First-principles data

| crystal | theory | remark | result |
|---|---|---|---|
| SrCN2 (01-12) on a MgAl2O4 (110) substrate | r2SCAN+rVV10 | - | W_sep 1.11 J/m^2; minimum distance across the interface d_min 1.94 angstrom; interface dipole potential -1.34 eV |
| CuMnAs (001) on a ZrSiSe (001) substrate | r2SCAN+rVV10 | - | W_sep 1.49 J/m^2; minimum distance across the interface d_min 2.47 angstrom; Φ(CuMnAs) − Φ(ZrSiSe) 0.185 eV |
| Rh (001) deposited on AlF3 (11−20) (rhombohedral trifluoride type) | r2SCAN+rVV10 | this method failed a lab check: a work of adhesion's change between two substrates | W_sep 0.490 J/m^2; Wad (capped at 2γ_metal) 0.492 J/m^2; contact angle 147 degrees |
| Zn(0001) on Ta-ended Ta2N(0001) (ε-Fe2N structure) | r2SCAN+rVV10 | - | W_sep 3.30 J/m^2; Wad (capped at 2γ_metal) 1.15 J/m^2; contact angle 0 degrees; interfacial distance 1.97 angstrom |
| AlSb (110) on a BaZnOS (110) substrate | r2SCAN+rVV10 | - | W_sep 1.20 J/m^2; minimum distance across the interface d_min 1.72 angstrom; interface dipole potential 0.775 eV |
| ZnO2H2 (010) on a MoSe2 (0001) substrate | r2SCAN+rVV10 | - | W_sep 0.329 J/m^2; minimum distance across the interface d_min 2.75 angstrom; interface dipole potential 0.455 eV |
| Bi (0001) deposited on TiO2 (101) (anatase structure) | r2SCAN+rVV10 | this method failed a lab check: a work of adhesion's change between two substrates | W_sep 0.390 J/m^2; Wad (capped at 2γ_metal) 0.387 J/m^2 |
| CaMg2Bi2 (0001) on a rhombohedral InSe (0001) substrate | r2SCAN+rVV10 | - | W_sep 0.344 J/m^2; minimum distance across the interface d_min 2.98 angstrom; interface dipole potential -0.556 eV |
| Fm-3m NaBr(100) on Pm-3m KMnF3(100) | r2SCAN+rVV10 | - | W_sep 0.671 J/m^2; minimum distance across the interface d_min 2.50 angstrom; interface dipole potential 1.22 eV |
| Ir2P (110) on a La2Hf2O7 (110) substrate | r2SCAN+rVV10 | this method failed a lab check: work of separation | W_sep 1.02 J/m^2 |
| Fm-3m SrF2(111) on P-3m1 SrMg2Bi2(0001) | r2SCAN+rVV10 | - | W_sep 0.659 J/m^2; minimum distance across the interface d_min 1.98 angstrom; interface dipole potential -0.723 eV |
| Cr (110) on a NaHF2 (01-12) substrate | r2SCAN+rVV10 | this method failed a lab check: work of separation | W_sep 0.494 J/m^2 |
| BL Nb2CuS4 | r2SCAN+rVV10 | this method failed a lab check: work of separation | work of separation W_sep 0.394 J/m^2 |
| Ni (111) on a SnNb2O6 (001) substrate | r2SCAN+rVV10 | this method failed a lab check: work of separation | W_sep 1.44 J/m^2 |
| Ir (111) deposited on NaCl (110) (rock salt type) | r2SCAN+rVV10 | this method failed a lab check: a work of adhesion's change between two substrates | W_sep 0.630 J/m^2; Wad (capped at 2γ_metal) 0.630 J/m^2; contact angle 142 degrees |
| NbIr3 (110) on a Hf5Te4 (100) substrate, coincidence cell 2 | r2SCAN+rVV10 | - | W_sep 3.76 J/m^2; minimum distance across the interface d_min 2.55 angstrom; Φ(NbIr3) − Φ(Hf5Te4) 1.37 eV |
| Nb5Se4 (110) on a cubic ZrO2 (110) substrate | r2SCAN+rVV10 | this method failed a lab check: work of separation | W_sep 1.07 J/m^2 |
| TiSi2 (010) [Cmcm] on a TaO2 (110) substrate | r2SCAN+rVV10 | - | W_sep 2.10 J/m^2; minimum distance across the interface d_min 1.74 angstrom |
| Bi2TeO6 (010) on an AlP (110) substrate, coincidence cell 2 | r2SCAN+rVV10 | - | W_sep 1.90 J/m^2; minimum distance across the interface d_min 1.67 angstrom; interface dipole potential -0.0793 eV |
| Cmcm YGe(010) on P-3m1 PtTe2(0001), fit 2 | r2SCAN+rVV10 | - | W_sep 1.25 J/m^2; minimum distance across the interface d_min 2.97 angstrom; Φ(YGe) − Φ(PtTe2) -1.93 eV |
| P-4m2 CdZnTe2(100) [zincblende (110)] on P4/nmm SrHBr(001) | r2SCAN+rVV10 | - | W_sep 0.256 J/m^2; minimum distance across the interface d_min 3.05 angstrom; interface dipole potential 0.000451 eV |
| P42/mnm IrO2(100) on Fm-3m Cu(110) | r2SCAN+rVV10 | - | W_sep 2.41 J/m^2; minimum distance across the interface d_min 1.92 angstrom; Φ(IrO2) − Φ(Cu) 1.56 eV |
| NbAs (001) on a Ba2NF (10-14) substrate | r2SCAN+rVV10 | this method failed a lab check: work of separation | W_sep 1.04 J/m^2 |
| I4/mmm NbGa3(001) on P4/mcc NbTe4(110) | r2SCAN+rVV10 | - | W_sep 1.20 J/m^2; minimum distance across the interface d_min 2.74 angstrom; Φ(NbGa3) − Φ(NbTe4) 0.412 eV |
| BaTe2 (100) on an InAs (111)A substrate | r2SCAN+rVV10 | - | W_sep 0.830 J/m^2; minimum distance across the interface d_min 2.75 angstrom; interface dipole potential -0.250 eV |
| Ga4GeO8 (001) on an InP (100) substrate, coincidence cell 2 | r2SCAN+rVV10 | - | W_sep 0.733 J/m^2; minimum distance across the interface d_min 2.18 angstrom; interface dipole potential 0.328 eV |
| LaBi (100) on a Ba2Nb5O9 (001) substrate | r2SCAN+rVV10 | - | W_sep 0.990 J/m^2; minimum distance across the interface d_min 2.69 angstrom; Φ(LaBi) − Φ(Ba2Nb5O9) 0.708 eV |
| Cu (111) on a ThIr5 (0001) substrate, coincidence cell 3 | r2SCAN+rVV10 | - | W_sep 4.38 J/m^2; minimum distance across the interface d_min 2.56 angstrom; Φ(Cu) − Φ(ThIr5) -0.770 eV |
| P-4m2 AlInAs2(001) [zincblende (100)] on P4/nmm SnO(001) | r2SCAN+rVV10 | - | W_sep 0.265 J/m^2; minimum distance across the interface d_min 3.40 angstrom; interface dipole potential 0.499 eV |
| RuO2 (101) on a Nd2O2Se (0001) substrate | r2SCAN+rVV10 | this method failed a lab check: work of separation | W_sep 1.73 J/m^2 |
| Hf2S (0001) on a ZnP2 (001) substrate | r2SCAN+rVV10 | this method failed a lab check: work of separation | W_sep 2.57 J/m^2 |
| CdGeAs2 (101) on a WSe2 (0001) substrate | r2SCAN+rVV10 | - | W_sep 0.223 J/m^2; minimum distance across the interface d_min 3.22 angstrom; interface dipole potential 0.0881 eV |